Crystal & Space group & System & Method & Remark & Result \\
\hline
beta-Si$_3$N$_4$ & - & O$_{\mathrm{N}}$–C$_{\mathrm{N}}$ complex, ground-state configuration in each charge state & DFT (r2SCAN) & the pair may not be bound; not checked against measurements & lowest principal value of the elastic dipole tensor for q = +2, E$_F$ = E$_{VBM}$ (positive = expansive) -12.3 eV; intermediate principal double-force moment of the defect (elastic dipole, positive = expansive), charge +2, Fermi level at the top of the valence band 7.4 eV; P$_{max}$(q = +2, E$_F$ = E$_{VBM}$), largest eigenvalue of the elastic dipole tensor (positive = expansion) 7.4 eV \\
β-Ga$_2$O$_3$ & - & Li$_{\mathrm{Ga}}$–Cl$_{\mathrm{O}}$ complex, ground-state configuration in each charge state & hybrid DFT (HSE06) & not checked against measurements & lowest principal value of the elastic dipole tensor for q = -1, E$_F$ = E$_{VBM}$ (positive = expansive) 7.2 eV; intermediate principal double-force moment of the defect (elastic dipole, positive = expansive), charge -1, Fermi level at the top of the valence band 9.8 eV; P$_{max}$(q = -1, E$_F$ = E$_{VBM}$), largest eigenvalue of the elastic dipole tensor (positive = expansion) 10.8 eV \\
alpha-quartz SiO$_2$ & - & N$_{\mathrm{O}}$–As$_{\mathrm{Si}}$ complex, ground-state configuration in each charge state & DFT (r2SCAN) & the supercell may bias an open shell's anisotropy; not checked against measurements & lowest principal value of the elastic dipole tensor for q = +1, E$_F$ = E$_{VBM}$ (positive = expansive) -2.1 eV; intermediate principal double-force moment of the defect (elastic dipole, positive = expansive), charge +1, Fermi level at the top of the valence band -0.8 eV; P$_{max}$(q = +1, E$_F$ = E$_{VBM}$), largest eigenvalue of the elastic dipole tensor (positive = expansion) 0.8 eV \\
diamond cubic Si & - & N$_{\mathrm{Si}}$–Al$_{\mathrm{Si}}$ complex, ground-state configuration in each charge state & hybrid DFT (HSE06) & - & lowest principal value of the elastic dipole tensor for q = -1, E$_F$ = E$_{VBM}$ (positive = expansive) -14.3 eV; intermediate principal double-force moment of the defect (elastic dipole, positive = expansive), charge -1, Fermi level at the top of the valence band -13.4 eV; P$_{max}$(q = -1, E$_F$ = E$_{VBM}$), largest eigenvalue of the elastic dipole tensor (positive = expansion) 1.4 eV \\
wurtzite AlN & P63mc & B on Al's site next to Mg on Al's site, in its lowest form at each charge & DFT (r2SCAN) & not checked against measurements & lowest principal value of the elastic dipole tensor for q = -1, E$_F$ = E$_{VBM}$ (positive = expansive) -13.6 eV; intermediate principal double-force moment of the defect (elastic dipole, positive = expansive), charge -1, Fermi level at the top of the valence band -3.8 eV; P$_{max}$(q = -1, E$_F$ = E$_{VBM}$), largest eigenvalue of the elastic dipole tensor (positive = expansion) -1.6 eV \\
4H-SiC & P63mc & F on C's site next to P on C's site, in its lowest form at each charge & DFT (r2SCAN) & not checked against measurements & lowest principal value of the elastic dipole tensor for q = +2, E$_F$ = E$_{VBM}$ (positive = expansive) 9.1 eV; intermediate principal double-force moment of the defect (elastic dipole, positive = expansive), charge +2, Fermi level at the top of the valence band 19.4 eV; P$_{max}$(q = +2, E$_F$ = E$_{VBM}$), largest eigenvalue of the elastic dipole tensor (positive = expansion) 37.1 eV \\
ferroelectric orthorhombic HfO$_2$ & - & F$_{\mathrm{O}}$, ground-state configuration in each charge state & DFT (r2SCAN) & not checked against measurements & lowest principal value of the elastic dipole tensor for q = +1, E$_F$ = E$_{VBM}$ (positive = expansive) -3.1 eV; intermediate principal double-force moment of the defect (elastic dipole, positive = expansive), charge +1, Fermi level at the top of the valence band 1.4 eV; P$_{max}$(q = +1, E$_F$ = E$_{VBM}$), largest eigenvalue of the elastic dipole tensor (positive = expansion) 3.1 eV \\
corundum (Al$_2$O$_3$) & - & H$_{\mathrm{i}}$, ground-state configuration in each charge state & hybrid DFT (HSE06) & not checked against measurements & lowest principal value of the elastic dipole tensor for q = -1, E$_F$ = E$_{VBM}$ (positive = expansive) -6.3 eV; intermediate principal double-force moment of the defect (elastic dipole, positive = expansive), charge -1, Fermi level at the top of the valence band 16.5 eV; P$_{max}$(q = -1, E$_F$ = E$_{VBM}$), largest eigenvalue of the elastic dipole tensor (positive = expansion) 16.5 eV \\